{"compound": "PdIn2", "space_group": "Fm-3m, cubic", "method": "r2SCAN, from the optical spectrum", "ωp,intra [eV]": 8.20}
{"compound": "TiPd2", "space_group": "Immm, orthorhombic", "method": "r2SCAN, from the optical spectrum", "ωp,intra [eV]": 4.38}
{"compound": "LiPt2Ga4", "space_group": "R-3m, rhombohedral", "method": "r2SCAN, from the optical spectrum", "ωp,intra [eV]": 7.84}
{"compound": "CaPdCd", "space_group": "Pnma, orthorhombic", "method": "r2SCAN, from the optical spectrum", "ωp,intra [eV]": 4.75}
{"compound": "BaNiCuP2", "space_group": "I-4m2, tetragonal", "system": "wavelength: 633, thickness: 10", "method": "PBEsol, from the optical spectrum", "ωp,intra [eV]": 4.38}
{"compound": "Nb3B2", "space_group": "P4/mbm, tetragonal", "method": "r2SCAN, from the optical spectrum", "ωp,intra [eV]": 4.69}
{"compound": "KNi2In9", "space_group": "P6/mmm, hexagonal", "method": "r2SCAN, from the optical spectrum", "ωp,intra [eV]": 3.95}
{"compound": "SrMgPd", "space_group": "Pnma, orthorhombic", "method": "r2SCAN, from the optical spectrum", "ωp,intra [eV]": 3.98}